Formula; Case; Theory; Remark; Mo–O bond length [angstrom]; Shortest Mo–Mo bond [angstrom]; Longest Mo–Mo bond length [angstrom]; d(Mo–Mo) to the adsorbate [angstrom]
Mo(110), with half a layer of O in threefold hollows (2×1); "surface Mo atom (bonded to O and 10 Mo, and to Mo of the adsorbate; 1.0 Å below the adsorbate-free surface's top heavy atom; one of 2 alike) beside reacted Mo(C6H6)2 (split into C6H6Mo (on Mo and O) and C6H6 (with no bond to the surface)), coverage 0.89 per nm²"; r2SCAN+rVV10; other products may be lower; 2.05; 2.61; 3.30; 2.98